{"formula": "Al₂O₃-covered Al₀.₂₅Ga₀.₇₅N(0001)", "case": "O vacancy (charge 0; 2.9 Å into the amorphous Al2O3 from the interface at the N face (000-1) of Al0.25Ga0.75N; nearest its centre are Al at 1.5 Å, Al at 1.5 Å and Al at 2.2 Å) in a stack", "xc": "PBEsol on HSE06 geometries", "remark": "atoms' shifts narrowly missed their lab check; one small model of the interface; the glass has partly ordered", "mean initial-state Al 2p core-electron binding energy shift (ΔCEBE) induced by the defect on 2 atoms lying 1.5 Å from its centre [eV]": -0.17, "defect-induced initial-state Al 2p CLS of a single atom at 2.2 Å from the centre of the defect [eV]": -0.06, "initial-state contribution to the defect-induced O 1s binding-energy shift ΔE_B of an individual atom 2.4 Å from the defect center (algebraically lower of 2 distinct shifts at that distance) [eV]": 0.11, "initial-state O 1s core-level shift (CLS) in binding energy due to the defect for a single atom at 2.4 Å from its centre (higher in value of 2 inequivalent sites there) [eV]": 0.41, "defect-induced initial-state O 1s CLS of a single atom at 2.6 Å from the centre of the defect [eV]": 0.33, "defect-induced initial-state O 1s CLS of a single atom at 2.7 Å from the centre of the defect [eV]": -0.06}
{"formula": "amorphous InGaZn₄O₇ with an amorphous Al₂O₃ overlayer", "case": "O vacancy with added 2 H (charge +2; 0.1 Å into the amorphous Al2O3 from the interface; nearest its centre are H at 0.9 Å, H at 1.3 Å and Zn at 2.0 Å) in a stack", "xc": "PBEsol on HSE06 geometries", "remark": "atoms' shifts narrowly missed their lab check; one small model of the interface; includes a wider rearrangement of the stack; atoms move off their sites", "initial-state contribution to the defect-induced Al 2p binding-energy shift ΔE_B of an individual atom 3.7 Å from the defect center (algebraically lower of 2 distinct shifts at that distance) [eV]": 0.73, "initial-state Al 2p core-level shift (CLS) in binding energy due to the defect for a single atom at 3.7 Å from its centre (higher in value of 2 inequivalent sites there) [eV]": 1.19, "defect-induced initial-state Al 2p CLS of a single atom at 3.8 Å from the centre of the defect [eV]": 0.60, "defect-induced initial-state O 1s CLS of a single atom at 4.5 Å from the centre of the defect [eV]": 0.82}